Simulation summary

Crystal, Case, Theory, Remark, Result
"fluorinated bixbyite In2O3(111), with 3.4 bridging F per nm²", "etch step *InF2 + HCl(g) → *InF2-Cl + H (on 1 O) (HCl splitting its H-Cl bond), 1.78 nm² cell", r2SCAN+rVV10, -, "highest occupied level of the slab relative to the vacuum level before reaction -7.26 eV; E_LUMO − E_vac of the slab before reaction -5.52 eV; Δμ_⊥ per cell (initial surface → adsorbed products, outward positive) -0.21 e Å"
amorphous Al2O3 with 7.2 OH per nm², "reaction [C6H6N]* + Ru(EtCp)2 → EtCp* + [C6H6N]Ru(EtCp) (Ru(EtCp)2 = bis(ethylcyclopentadienyl)ruthenium) at a full inhibitor layer of aniline (bound by aniline + OH* → C6H6N* + H2O; 4.5 per nm²), 1.11 nm² cell, gas at 10 Pa", transition-state theory on rev-vdW-DF2//r2SCAN+rVV10, "not checked against measurements; a surface atom is drawn up, over an unknown barrier; an inhibitor lifts off the surface, over an unknown barrier; from a constrained structure, not a true saddle; one patch of a glass that a learned potential made; the final products' energy is unknown; the slab has a lower form; with estimated vibrations", "log10 of the net rate per site in s⁻¹ at 150 °C, for this reaction in the absence of competing ones -64.1; log10 of the net rate per site in s⁻¹ at 250 °C, for this reaction in the absence of competing ones -52.3; log10 of the net rate per site in s⁻¹ at 350 °C, for this reaction in the absence of competing ones -44.3"
a-InGaZnO4 at a low density of 5.53 g/cm³, "O atom (neighbours Ga at 1.83 Å (which has 4 O), In at 2.13 Å (5 O), In at 2.13 Å (5 O)), quenched sample no. 4, free of defects", r2SCAN ΔSCF, not checked against measurements; a learned potential made the glass, oxygen 1s core-level binding energy minus its mean value in the film without defects -0.36 eV
polar orthorhombic (Pca21) ZrO2 with Dy on 18.8% of the cation sites and compensating vacancies on 4.69% of the O sites, "stress-free, one quasi-random Zr26Dy6O61 cell", r2SCAN+rVV10, the polar phase is strongly distorted; a more distorted form of the stress-free polar phase is lower, effective coordination number of Dy 6.5; average bond length l_av of Dy 2.288 Å; effective coordination number of Zr 6.5; average bond length l_av of Zr 2.143 Å; effective coordination number of O 3.4; average bond length l_av of O 2.162 Å